Relaxed structures from a DFT study of interstitial Ge at the 90° Shockley partial in Si (Fd-3m)

They can include metastable forms and reference structures, such as a clean host or a free molecule. Learned potentials proposed many of the starting structures, and made any amorphous part.

The defect in the dipole's cell (GeSi576), relaxed in r2SCAN:
577
Lattice="18.8602 -18.9094 0.0129 21.0645 18.9094 -0.0214 0 0 15.3992" pbc="T T T"
Si 19.652 -16.152 0.019
Si 21.837 -15.355 0.019
Si 15.095 -12.975 0.008
Si 21.739 -13.001 0.012
Si 17.312 -12.191 0.012
Si 23.921 -12.178 0.009
Si 10.555 -9.86 0.01
Si 17.268 -9.827 0.01
Si 23.882 -9.843 0.005
Si 19.49 -9.049 0.009
Si 19.51 -6.689 0.009
Si 28.295 -6.024 0
Si 8.256 -5.89 0.008
Si 15.066 -5.89 0.004
Si 21.734 -5.905 0.005
Si 28.327 -3.714 0
Si 34.774 -3.576 -0.004
Si 15.158 -3.525 0.004
Si 21.827 -3.545 0.006
Si 3.681 -2.764 0.021
Si 17.43 -2.75 0.006
Si 30.469 -2.838 0.014
Si 17.726 -0.4 0.015
Si 24.445 -0.409 -0.001
Si 1.104 0.396 0.037
Si 19.965 0.4 0.004
Si 27.085 2.635 0.003
Si 20.261 2.749 0.009
Si 7.345 2.787 0.001
Si 34.056 2.759 -0.009
Si 13.744 2.898 0.016
Si 29.416 3.366 0.019
Si 22.517 3.536 0.012
Si 15.95 3.616 0.008
Si 36.264 3.571 -0.009
Si 29.399 5.78 0.009
Si 22.623 5.895 0.006
Si 16.013 5.952 0.005
Si 18.224 6.719 0.002
Si 24.873 6.658 0.012
Si 31.632 6.652 -0.007
Si 24.897 9.028 0.004
Si 18.244 9.066 0.001
Si 13.846 9.829 -0.002
Si 27.133 9.81 0.012
Si 20.453 9.853 -0.002
Si 13.818 12.16 0.001
Si 20.418 12.209 -0.005
Si 27.104 12.19 0
Si 15.999 12.983 -0.009
Si 22.63 12.991 -0.005
Si 22.537 15.35 -0.006
Si 18.088 16.15 -0.012
Si 3.363 -0.403 0.085
Si 7.633 0.424 0.072
Si 13.339 0.617 0.264
Si 11.13 0.619 1.258
Si 11.712 -3.426 1.806
Si 31.277 0.395 1.753
Si 10.579 2.871 1.76
Si 16.341 -16.134 1.941
Si 18.541 -15.343 1.946
Si 18.43 -12.988 1.939
Si 25.029 -12.962 1.922
Si 13.962 -12.191 1.937
Si 20.634 -12.206 1.936
Si 20.586 -9.854 1.933
Si 13.922 -9.818 1.928
Si 27.184 -9.821 1.902
Si 22.789 -9.068 1.932
Si 29.404 -9.094 1.922
Si 9.433 -9.049 1.938
Si 16.154 -9.035 1.939
Si 29.389 -6.774 1.923
Si 16.17 -6.666 1.941
Si 22.794 -6.727 1.931
Si 9.432 -6.644 1.928
Si 25.001 -5.97 1.919
Si 31.582 -5.985 1.939
Si 18.413 -5.896 1.937
Si 11.682 -5.826 1.868
Si 31.541 -3.656 1.914
Si 25.033 -3.636 1.916
Si 4.834 -3.543 1.949
Si 18.507 -3.535 1.942
Si 27.237 -2.956 1.918
Si 33.684 -2.785 1.924
Si 14.047 -2.7 1.908
Si 20.755 -2.75 1.934
Si 21.016 -0.398 1.932
Si 33.453 -0.426 1.892
Si 23.279 0.383 1.889
Si 37.729 0.415 1.919
Si 23.626 2.726 1.926
Si 30.676 2.672 1.938
Si 4.085 2.757 1.935
Si 16.964 2.761 1.935
Si 25.935 3.453 1.915
Si 32.888 3.542 1.923
Si 6.235 3.605 1.905
Si 19.191 3.551 1.933
Si 12.713 3.734 1.92
Si 26.004 5.835 1.922
Si 19.297 5.906 1.927
Si 32.804 5.905 1.919
Si 12.736 6.041 1.925
Si 28.273 6.585 1.94
Si 21.524 6.695 1.926
Si 8.346 6.766 1.86
Si 14.947 6.756 1.929
Si 28.277 8.998 1.93
Si 14.945 9.087 1.931
Si 21.555 9.056 1.923
Si 23.783 9.836 1.923
Si 17.146 9.863 1.921
Si 17.106 12.208 1.915
Si 23.756 12.203 1.922
Si 19.301 12.999 1.917
Si 25.979 12.999 1.923
Si 19.204 15.351 1.911
Si 21.395 16.144 1.915
Si 21.095 18.505 1.926
Si 7.056 -2.711 1.956
Si 27.634 -0.667 1.973
Si 14.519 -0.371 2.007
Si 4.491 0.411 2.005
Si 16.733 0.407 1.96
Si 6.8 -0.343 2.109
Si 29.758 -0.677 3.049
Si 11.231 -0.343 3.463
Si 9.473 3.685 3.696
Si 26.083 -9.079 3.837
Si 12.778 -9.029 3.846
Si 26.071 -6.754 3.847
Si 12.786 -6.631 3.825
Si 28.267 -3.753 3.846
Si 34.793 -3.573 3.841
Si 30.4 -2.873 3.805
Si 10.653 -2.65 3.753
Si 24.264 -0.423 3.837
Si 26.504 0.295 3.802
Si 34.463 0.423 3.81
Si 13.686 2.785 3.825
Si 34.058 2.767 3.847
Si 22.521 3.536 3.843
Si 15.992 5.915 3.849
Si 22.631 5.899 3.845
Si 9.455 6.01 3.762
Si 31.624 6.634 3.847
Si 18.207 6.697 3.848
Si 24.884 6.666 3.837
Si 11.647 6.776 3.848
Si 18.233 9.049 3.841
Si 24.914 9.044 3.84
Si 20.444 9.84 3.846
Si 27.155 9.84 3.842
Si 20.409 12.197 3.84
Si 27.147 12.236 3.84
Si 16.006 12.988 3.841
Si 22.619 12.981 3.843
Si 22.519 15.339 3.839
Si 18.104 16.155 3.839
Si 19.66 -16.146 3.872
Si 21.844 -15.345 3.872
Si 15.098 -12.98 3.864
Si 21.74 -12.995 3.863
Si 17.315 -12.196 3.867
Si 23.931 -12.2 3.857
Si 10.548 -9.873 3.862
Si 23.884 -9.859 3.855
Si 17.27 -9.835 3.861
Si 19.491 -9.056 3.86
Si 19.51 -6.698 3.859
Si 28.289 -6.058 3.858
Si 15.047 -5.867 3.864
Si 21.731 -5.911 3.858
Si 8.32 -5.811 3.861
Si 21.821 -3.556 3.86
Si 15.114 -3.491 3.87
Si 8.308 -3.395 3.853
Si 3.656 -2.771 3.863
Si 24.045 -2.779 3.852
Si 17.404 -2.74 3.868
Si 3.344 -0.409 3.871
Si 17.695 -0.389 3.925
Si 36.697 -0.391 3.856
Si 1.113 0.403 3.853
Si 13.426 0.428 3.9
Si 19.957 0.4 3.879
Si 27.023 2.624 3.853
Si 20.266 2.749 3.855
Si 7.302 2.891 3.857
Si 29.406 3.284 3.883
Si 15.901 3.562 3.854
Si 36.271 3.569 3.852
Si 29.394 5.734 3.871
Si 11.639 9.096 3.85
Si 13.844 9.857 3.856
Si 13.816 12.193 3.86
Si 7.711 0.601 4.124
Si 9.911 0.608 5.127
Si 29.579 -0.297 5.245
Si 10.452 2.852 5.627
Si 11.702 -3.436 5.739
Si 33.477 -0.429 5.732
Si 8.362 6.75 5.712
Si 16.339 -16.142 5.803
Si 18.54 -15.347 5.803
Si 18.431 -12.99 5.795
Si 25.03 -12.946 5.795
Si 13.952 -12.203 5.786
Si 20.636 -12.204 5.792
Si 20.588 -9.85 5.788
Si 13.914 -9.828 5.772
Si 27.195 -9.826 5.756
Si 9.428 -9.054 5.785
Si 22.794 -9.063 5.781
Si 29.403 -9.063 5.787
Si 16.149 -9.046 5.783
Si 9.429 -6.652 5.784
Si 16.17 -6.68 5.779
Si 22.801 -6.718 5.784
Si 29.391 -6.741 5.795
Si 25.011 -5.955 5.778
Si 18.411 -5.906 5.783
Si 31.566 -5.911 5.778
Si 11.674 -5.833 5.763
Si 4.818 -3.561 5.777
Si 25.056 -3.62 5.787
Si 31.524 -3.554 5.785
Si 18.509 -3.547 5.782
Si 27.276 -2.932 5.791
Si 20.754 -2.755 5.784
Si 33.7 -2.785 5.762
Si 7.026 -2.714 5.769
Si 14.007 -2.694 5.819
Si 27.377 -0.598 5.78
Si 21.021 -0.403 5.791
Si 4.328 0.404 5.823
Si 23.251 0.398 5.773
Si 37.783 0.415 5.767
Si 23.6 2.741 5.772
Si 4.09 2.769 5.784
Si 16.95 2.756 5.782
Si 19.186 3.544 5.776
Si 25.891 3.491 5.753
Si 32.89 3.519 5.79
Si 6.245 3.628 5.801
Si 12.663 3.587 5.752
Si 12.708 5.932 5.756
Si 19.295 5.904 5.773
Si 25.984 5.863 5.764
Si 32.79 5.89 5.777
Si 28.249 6.616 5.764
Si 14.915 6.712 5.771
Si 21.525 6.687 5.77
Si 21.555 9.047 5.768
Si 28.267 9.015 5.764
Si 14.931 9.056 5.771
Si 17.14 9.833 5.763
Si 23.783 9.823 5.766
Si 17.111 12.178 5.753
Si 23.75 12.19 5.763
Si 19.304 12.988 5.766
Si 25.972 12.983 5.763
Si 19.214 15.343 5.761
Si 21.407 16.142 5.769
Si 21.16 18.512 5.777
Si 6.534 -0.378 5.881
Si 14.254 -0.332 5.948
Si 16.572 0.414 5.85
Si 30.649 2.683 5.888
Si 31.375 0.433 6.386
Si 9.815 -0.374 7.31
Si 10.402 -2.683 7.596
Si 9.47 3.676 7.586
Si 9.446 5.999 7.638
Si 19.668 -16.148 7.726
Si 21.85 -15.346 7.723
Si 15.08 -12.995 7.717
Si 21.751 -12.989 7.715
Si 17.301 -12.201 7.718
Si 23.933 -12.16 7.712
Si 10.545 -9.869 7.714
Si 17.26 -9.837 7.713
Si 23.901 -9.819 7.708
Si 12.781 -9.054 7.697
Si 19.484 -9.054 7.712
Si 26.108 -9.038 7.683
Si 12.806 -6.668 7.674
Si 19.503 -6.695 7.713
Si 26.121 -6.698 7.7
Si 8.255 -5.889 7.706
Si 15.06 -5.895 7.706
Si 21.728 -5.908 7.71
Si 28.337 -5.935 7.719
Si 21.817 -3.551 7.714
Si 28.387 -3.588 7.743
Si 34.8 -3.626 7.673
Si 8.18 -3.515 7.697
Si 15.155 -3.529 7.706
Si 3.683 -2.767 7.72
Si 17.425 -2.753 7.708
Si 24.044 -2.763 7.711
Si 17.722 -0.402 7.717
Si 24.277 -0.407 7.706
Si 36.744 -0.408 7.683
Si 19.959 0.401 7.707
Si 26.518 0.371 7.707
Si 34.524 0.359 7.661
Si 26.979 2.701 7.688
Si 34.032 2.702 7.723
Si 7.347 2.787 7.701
Si 20.258 2.75 7.705
Si 13.747 2.896 7.713
Si 29.309 3.426 7.728
Si 22.513 3.538 7.704
Si 15.954 3.615 7.703
Si 36.243 3.551 7.71
Si 29.354 5.822 7.703
Si 22.621 5.896 7.7
Si 16.015 5.953 7.697
Si 31.606 6.637 7.699
Si 11.651 6.741 7.676
Si 18.227 6.72 7.698
Si 24.872 6.657 7.697
Si 24.896 9.027 7.695
Si 11.644 9.063 7.68
Si 18.245 9.067 7.694
Si 20.457 9.847 7.694
Si 27.132 9.807 7.694
Si 13.839 9.856 7.686
Si 13.807 12.198 7.69
Si 20.42 12.202 7.691
Si 27.103 12.187 7.69
Si 16.013 12.95 7.674
Si 22.633 12.984 7.693
Si 22.538 15.343 7.693
Si 18.103 16.136 7.681
Si 30.599 -2.815 7.812
Si 3.381 -0.404 7.792
Si 1.133 0.4 7.752
Si 7.632 0.424 7.772
Si 13.343 0.615 7.962
Si 31.198 -0.614 8.471
Si 11.133 0.617 8.955
Si 11.712 -3.424 9.505
Si 33.385 -0.611 9.458
Si 10.582 2.869 9.458
Si 16.346 -16.146 9.643
Si 18.544 -15.343 9.645
Si 18.433 -12.987 9.638
Si 25.031 -12.963 9.622
Si 13.9 -12.256 9.637
Si 20.639 -12.198 9.636
Si 13.891 -9.863 9.628
Si 20.597 -9.842 9.632
Si 27.186 -9.823 9.603
Si 16.129 -9.062 9.639
Si 29.403 -9.102 9.616
Si 9.428 -9.042 9.638
Si 22.803 -9.045 9.633
Si 29.395 -6.784 9.623
Si 16.156 -6.686 9.641
Si 22.821 -6.696 9.631
Si 9.43 -6.639 9.627
Si 18.4 -5.907 9.639
Si 25.034 -5.915 9.623
Si 11.68 -5.823 9.568
Si 25.11 -3.565 9.629
Si 4.834 -3.549 9.648
Si 18.497 -3.543 9.645
Si 33.757 -2.911 9.631
Si 20.743 -2.753 9.64
Si 14.046 -2.698 9.609
Si 27.525 -0.442 9.615
Si 23.237 0.399 9.642
Si 37.741 0.404 9.625
Si 23.601 2.742 9.634
Si 4.091 2.756 9.636
Si 16.968 2.763 9.633
Si 32.737 3.377 9.629
Si 25.897 3.496 9.643
Si 6.239 3.605 9.605
Si 19.197 3.552 9.636
Si 12.716 3.73 9.617
Si 32.724 5.795 9.619
Si 19.299 5.909 9.627
Si 25.983 5.868 9.631
Si 12.74 6.036 9.621
Si 28.245 6.632 9.643
Si 21.528 6.692 9.629
Si 8.347 6.764 9.559
Si 14.949 6.756 9.617
Si 28.264 9.027 9.626
Si 14.946 9.088 9.614
Si 21.556 9.053 9.624
Si 23.786 9.829 9.624
Si 17.15 9.856 9.619
Si 17.11 12.198 9.617
Si 23.756 12.196 9.622
Si 19.306 12.989 9.616
Si 25.981 12.991 9.621
Si 19.206 15.338 9.612
Si 21.396 16.137 9.614
Si 21.106 18.499 9.628
Si 31.59 -6.026 9.675
Si 31.582 -3.711 9.718
Si 27.325 -2.799 9.654
Si 7.055 -2.713 9.656
Si 14.522 -0.37 9.709
Si 20.987 -0.397 9.651
Si 4.497 0.409 9.713
Si 16.737 0.408 9.665
Si 30.37 2.658 9.7
Si 6.804 -0.345 9.812
Si 29.712 0.371 9.902
Si 11.231 -0.341 11.161
Si 34.331 0.345 11.439
Si 9.474 3.679 11.394
Si 26.085 -9.074 11.533
Si 12.775 -9.028 11.543
Si 26.08 -6.747 11.545
Si 12.786 -6.63 11.522
Si 28.293 -6.046 11.539
Si 10.652 -2.648 11.453
Si 36.618 -0.411 11.501
Si 34.011 2.708 11.524
Si 13.688 2.787 11.525
Si 36.231 3.538 11.53
Si 15.993 5.918 11.545
Si 9.455 6.003 11.459
Si 31.611 6.639 11.547
Si 11.647 6.765 11.542
Si 11.641 9.082 11.543
Si 18.232 9.052 11.547
Si 20.445 9.839 11.548
Si 20.408 12.195 11.545
Si 27.145 12.239 11.545
Si 22.619 12.977 11.544
Si 22.516 15.335 11.541
Si 18.107 16.144 11.54
Si 19.663 -16.149 11.568
Si 21.846 -15.346 11.569
Si 15.077 -13.006 11.554
Si 21.741 -12.995 11.56
Si 17.298 -12.21 11.559
Si 23.931 -12.198 11.555
Si 10.548 -9.869 11.557
Si 23.888 -9.856 11.552
Si 17.264 -9.846 11.557
Si 19.487 -9.059 11.556
Si 19.511 -6.699 11.556
Si 15.045 -5.867 11.563
Si 21.733 -5.905 11.555
Si 8.318 -5.809 11.562
Si 28.314 -3.739 11.551
Si 34.813 -3.614 11.587
Si 15.113 -3.49 11.57
Si 21.83 -3.55 11.556
Si 8.307 -3.394 11.553
Si 30.454 -2.878 11.62
Si 3.654 -2.777 11.563
Si 24.055 -2.759 11.553
Si 17.401 -2.738 11.57
Si 3.34 -0.414 11.575
Si 17.694 -0.387 11.635
Si 24.292 -0.406 11.563
Si 26.529 0.34 11.568
Si 1.108 0.399 11.559
Si 13.425 0.429 11.6
Si 19.957 0.403 11.603
Si 26.988 2.68 11.586
Si 20.267 2.753 11.565
Si 7.303 2.887 11.556
Si 29.315 3.449 11.639
Si 22.524 3.539 11.567
Si 15.902 3.564 11.551
Si 29.355 5.834 11.592
Si 22.63 5.902 11.557
Si 18.208 6.699 11.551
Si 24.882 6.669 11.562
Si 24.912 9.046 11.552
Si 13.855 9.817 11.555
Si 27.152 9.845 11.554
Si 13.836 12.138 11.573
Si 16.015 12.957 11.557
Si 7.713 0.598 11.826
Si 29.885 -0.62 12.007
Si 9.913 0.607 12.828
Si 27.773 -0.622 13.319
Si 10.452 2.852 13.328
Si 11.702 -3.434 13.438
Si 33.426 -0.429 13.435
Si 37.707 0.4 13.438
Si 8.358 6.739 13.408
Si 16.325 -16.147 13.48
Si 18.529 -15.353 13.488
Si 18.425 -12.994 13.486
Si 25.025 -12.953 13.492
Si 13.955 -12.194 13.477
Si 20.631 -12.207 13.485
Si 20.587 -9.852 13.483
Si 13.92 -9.822 13.466
Si 27.189 -9.84 13.45
Si 22.793 -9.062 13.476
Si 29.398 -9.084 13.474
Si 9.43 -9.049 13.485
Si 16.153 -9.041 13.479
Si 29.386 -6.769 13.476
Si 16.174 -6.675 13.476
Si 22.806 -6.715 13.478
Si 9.43 -6.649 13.482
Si 31.582 -5.995 13.491
Si 18.416 -5.902 13.479
Si 25.014 -5.942 13.469
Si 11.675 -5.83 13.461
Si 31.532 -3.673 13.519
Si 4.817 -3.561 13.48
Si 25.076 -3.602 13.477
Si 18.514 -3.543 13.479
Si 27.292 -2.907 13.467
Si 33.669 -2.79 13.474
Si 7.025 -2.715 13.47
Si 14.006 -2.691 13.519
Si 20.76 -2.749 13.48
Si 21.055 -0.401 13.504
Si 4.326 0.401 13.523
Si 23.301 0.39 13.513
Si 31.251 0.399 13.507
Si 23.616 2.737 13.495
Si 30.66 2.692 13.488
Si 4.087 2.765 13.482
Si 16.949 2.76 13.484
Si 19.185 3.546 13.483
Si 25.907 3.484 13.516
Si 32.878 3.531 13.463
Si 6.242 3.623 13.499
Si 12.663 3.588 13.452
Si 12.706 5.932 13.457
Si 19.293 5.906 13.477
Si 25.99 5.859 13.494
Si 32.801 5.898 13.464
Si 28.245 6.642 13.511
Si 14.918 6.7 13.473
Si 21.524 6.689 13.479
Si 14.937 9.038 13.478
Si 21.553 9.049 13.474
Si 28.264 9.031 13.486
Si 17.139 9.834 13.476
Si 23.782 9.826 13.475
Si 17.11 12.18 13.479
Si 23.749 12.191 13.469
Si 19.301 12.993 13.47
Si 25.971 12.982 13.469
Si 19.211 15.35 13.47
Si 21.402 16.143 13.47
Si 21.11 18.508 13.462
Si 6.532 -0.38 13.583
Si 14.25 -0.329 13.65
Si 16.567 0.417 13.554
Si 9.815 -0.375 15.011
Si 10.402 -2.684 15.296
Ge 30.039 -0.462 15.323
Si 26.823 0.263 15.339
Si 9.468 3.676 15.286
Si 9.444 5.998 15.337
Si 26.086 -9.073 15.376
Si 12.791 -9.044 15.393
Si 12.811 -6.661 15.371
Si 26.083 -6.747 15.389
Si 8.181 -3.516 15.398
Si 24.052 -2.75 15.394
Si 36.691 -0.394 15.386
Si 34.468 0.408 15.356
Si 11.647 6.743 15.377
Si 11.64 9.065 15.38
